Computed values

(0001) surface of β-Si$_3$N$_4$ with NH$_2$ and NH coverages of 6.0 and 6.0 nm⁻², surface N atom (bonded to 2 Si, and to Hf of the adsorbate; 1.5 Å below the adsorbate-free surface's top heavy atom) beside the adsorbed product of the step Hf-N-H* + AlCl3 → Hf-N-AlCl2* + HCl (earlier: HfCl4 binds at N-H and loses Cl as HCl, then NH3 replaces the grafted group's Cl with NH2, releasing HCl (three times)), adsorption density 0.67 nm⁻²; HSE06 ΔSCF on r²SCAN+rVV10 geometries (remark: its lab check passed, but had no case like this; the product may have lower forms); N 1s BE (vs. E$_{vac}$ of the adsorbate-free surface, one-point calibration to experiment) 399.53 eV; XPS chemical shift of N 1s from the substrate component -0.91 eV
α-cristobalite SiO2(101) with 4.9 single silanols per nm², N atom (in C3H10NOSi; bonded to 2 C and Si; accepting an H bond from O) of the adsorbed product of the step O-SiMe2(NMe2)* + H2O → O-SiMe(NMe2)(OH)* + CH4 (earlier: SiMe2(NMe2)2 binds at O-H and loses NMe2 as HNMe2), coverage 0.61 per nm²; PBEsol ΔSCF on r²SCAN+rVV10 geometries (remark: its lab check passed, but had no case like this; the product may have lower forms); N 1s BE (vs. E$_{vac}$ of the adsorbate-free surface, one-point calibration to experiment) 404.41 eV